[LAK on r²SCAN geometries] InGaZnO₄ in the amorphous state, O atom (bonded to 1 In, 1 Ga and 2 Zn; 3.83 Å from the defect) at an O vacancy holding two H (charge +2; as one H on metal and a hydroxyl; the missing O was bonded to 1 Ga and 3 Zn; nearest metals Zn at 1.8 Å, Zn at 1.9 Å, Zn at 2.7 Å, Ga at 3.1 Å and In at 3.4 Å) (remark: such values missed their lab check; a learned potential made the glass): C_Q(¹⁷O) = 3.42 MHz